Q: What does RPBE on rescaled rev-vdW-DF2 geometries give for one Ga atom filling a monovacancy 2.1 Å beneath the Ru(0001) surface (remark: the same calculation in rev-vdW-DF2 missed its lab check on pure metals)?
A: The energy change on replacing one ruthenium atom with gallium drawn from gaseous GaH₃ less 3/2 H₂, the removed atom going to solid ruthenium is -1.27 eV and the seg. energy (ref. like site at depth 4.2 Å, negative favors this site) is -0.09 eV.

Q: What does BEEF-vdW on rescaled rev-vdW-DF2 geometries give for Rh(110) with one top-layer Rh atom replaced by Ge (remark: the same calculation in rev-vdW-DF2 missed its lab check on pure metals)?
A: The E_sub (Ge replacing Rh, solid Ge and Rh as references) is -1.97 eV and the seg. energy (ref. like site at depth 5.2 Å, negative favors this site) is -1.15 eV.

Task: estimate the RPBE on rescaled rev-vdW-DF2 geometries result for Pt in place of one Ni atom 1.4 Å below the Al-terminated NiAl(100) surface (remark: the same calculation in rev-vdW-DF2 missed its lab check on pure metals; the clean slab may be magnetic).
Answer: Pt-on-Ni substitutional formation energy E_form with chemical potentials from the elemental solids (Ni ferromagnetic) -0.68 eV

Task: estimate the BEEF-vdW on rescaled rev-vdW-DF2 geometries result for a tetragonal WSi₂(112) slab with one atom of its terminating Si plane replaced by P (remark: the same calculation in rev-vdW-DF2 missed its lab check on pure metals).
Answer: energy change on replacing one silicon atom with phosphorus drawn from gaseous PH₃ less 3/2 H₂, the removed atom going to solid silicon -0.57 eV and seg. energy (ref. like site at depth 4.4 Å, negative favors this site) -0.49 eV

Q: What does RPBE on rescaled rev-vdW-DF2 geometries give for one I atom filling a monovacancy 4.6 Å beneath the Pt(111) surface (remark: the same calculation in rev-vdW-DF2 missed its lab check on pure metals)?
A: The substitutional formation energy E_f (μ_I from gaseous HI minus 1/2 H₂, μ_Pt from bulk solid Pt) is 2.59 eV.

Q: What does RPBE on rescaled rev-vdW-DF2 geometries give for one Nb atom filling a single Ru vacancy 1.3 Å beneath the Al-terminated (100) facet of RuAl (remark: the same calculation in rev-vdW-DF2 missed its lab check on pure metals)?
A: The E_sub (Nb replacing Ru, solid Nb and Ru as references) is 1.43 eV and the seg. energy (ref. like site at depth 4.3 Å, negative favors this site) is 0.95 eV.

Q: What does BEEF-vdW on rescaled rev-vdW-DF2 geometries give for one B atom filling a single Si vacancy 5.4 Å beneath the Sc-terminated (010) facet of ScSi (axes c < a < b) (remark: the same calculation in rev-vdW-DF2 missed its lab check on pure metals; run without spin, though it may be magnetic)?
A: The energy change on replacing one silicon atom with boron drawn from gaseous BH₃ less 3/2 H₂, the removed atom going to solid silicon is 0.06 eV.

Task: estimate the rev-vdW-DF2 result for Ru/Si-terminated CsCl-type RuSi(110) with one Ru atom replaced by Sb at a depth of 4.2 Å (remark: this method missed its lab check on pure metals).
Answer: energy change on replacing one ruthenium atom with antimony drawn from gaseous SbH₃ less 3/2 H₂, the removed atom going to solid ruthenium 3.97 eV

Q: What does rev-vdW-DF2 give for substitutional Si at a top-layer Ni site of the Ni-terminated δ-Ni₂Si(100) surface (lattice parameters b < a < c) (remark: this method missed its lab check on pure metals; the clean slab may be magnetic)?
A: The Si-on-Ni substitutional formation energy E_form with chemical potentials from the elemental solids (Ni ferromagnetic) is -0.02 eV.

Q: What does RPBE on rescaled rev-vdW-DF2 geometries give for substitutional C at a lattice site 3.4 Å below the ferromagnetic Ni(100) surface (off-site relaxation of C) (remark: the same calculation in rev-vdW-DF2 missed its lab check on pure metals)?
A: The formation energy of substitutional C from gaseous CH₄, yielding 2 H₂(g) and ferromagnetic bulk Ni is 3.35 eV and the seg. energy (ref. like site at depth 5.2 Å, negative favors this site) is 0.02 eV.

Task: estimate the r2SCAN+rVV10 on rescaled rev-vdW-DF2 geometries result for Cu_Ni in NiSi(010) (Ni/Si-terminated, site depth 3.3 Å) (lattice parameters b < a < c) (remark: the same calculation in rev-vdW-DF2 missed its lab check on pure metals).
Answer: Cu-on-Ni substitutional formation energy E_form with chemical potentials from the elemental solids (Ni ferromagnetic) 1.28 eV and seg. energy (ref. like site at depth 5.0 Å, negative favors this site) -0.03 eV

Task: estimate the RPBE on rescaled rev-vdW-DF2 geometries result for a tetragonal MoSi₂(112) slab with one atom of its terminating Si plane replaced by Sb (remark: the same calculation in rev-vdW-DF2 missed its lab check on pure metals).
Answer: energy change on replacing one silicon atom with antimony drawn from gaseous SbH₃ less 3/2 H₂, the removed atom going to solid silicon -1.71 eV and seg. energy (ref. like site at depth 4.4 Å, negative favors this site) -2.54 eV

Q: What does rev-vdW-DF2 give for Mo(111) with one top-layer Mo atom replaced by W (remark: this method missed its lab check on pure metals)?
A: The E_sub (W replacing Mo, solid W and Mo as references) is 0.41 eV and the seg. energy (ref. like site at depth 5.2 Å, negative favors this site) is 0.39 eV.

Task: estimate the rev-vdW-DF2 result for W in place of one Pt atom 1.0 Å below the Si-terminated PtSi(011) surface (axes b < a < c) (remark: this method missed its lab check on pure metals).
Answer: E_sub (W replacing Pt, solid W and Pt as references) 2.09 eV and seg. energy (ref. like site at depth 4.0 Å, negative favors this site) 0.61 eV

Q: What does BEEF-vdW on rescaled rev-vdW-DF2 geometries give for one Mg atom filling a single Rh vacancy 0.2 Å beneath the Al/Rh-terminated (110) facet of RhAl (off-site relaxation of Mg) (remark: the same calculation in rev-vdW-DF2 missed its lab check on pure metals)?
A: The E_sub (Mg replacing Rh, solid Mg and Rh as references) is 1.06 eV and the seg. energy (ref. like site at depth 4.3 Å, negative favors this site) is -1.68 eV.

Q: What does r2SCAN+rVV10 on rescaled rev-vdW-DF2 geometries give for Sb in place of one Al atom 5.4 Å below the Al-terminated Al3Ti(110) surface (remark: the same calculation in rev-vdW-DF2 missed its lab check on pure metals)?
A: The energy change on replacing one aluminum atom with antimony drawn from gaseous SbH₃ less 3/2 H₂, the removed atom going to solid aluminum is -1.06 eV.